DFT results

According to r²SCAN, Ra2MgF6 [No. 225] has a magnetization M of 0.00 μB per atom.
According to r2SCAN+rVV10, Pb2SnF6 [P21/m] has a magnetization M of 0.00 μB per atom.